Computed values

Formula & Symmetry & Functional & Perceptual lightness L* & Colour parameter a* & Colour coordinate b* & Chroma C* \\
\hline
LaInSn6 & P4/mmm & r2SCAN meta-GGA & 88 & 2 & -1 & 2 \\
Pd6Ge2Si & P-62m & r2SCAN meta-GGA & 79 & -4 & -1 & 4 \\